Computed values

At the r2SCAN level, LaIrC2 (Amm2) shows a permittivity at 633 nm (ε1) of 11 and a permittivity at 633 nm (ε2) of 17.

According to r2SCAN, LaYPd4Al2 (P-6m2) has a permittivity at 633 nm (ε1) of -5.8 and a permittivity at 633 nm (ε2) of 7.4.

According to r2SCAN, Ba2Ag4SbAs3 (P-4m2) has a permittivity at 633 nm (ε1) of 8.8 and a permittivity at 633 nm (ε2) of 4.5.

At the r2SCAN level, La5PdGa4 (P4/mmm) shows a permittivity at 633 nm (ε1) of -6.1 and a permittivity at 633 nm (ε2) of 21.

At the r2SCAN+rVV10 level, Ca₂Rh (No. 139) shows a permittivity at 633 nm (ε1) of -5.2 and a permittivity at 633 nm (ε2) of 7.3.

According to r2SCAN, Hf₄ZrRu₅ (No. 123) has a permittivity at 633 nm (ε1) of 7.4 and a permittivity at 633 nm (ε2) of 24.

At the r2SCAN level, AgNbSe₂ (No. 194) shows a permittivity at 633 nm (ε1) of 5.4 and a permittivity at 633 nm (ε2) of 8.0.

At the r2SCAN level, Pd17Se15 (Pm-3m) shows a permittivity at 633 nm (ε1) of 4.7 and a permittivity at 633 nm (ε2) of 16.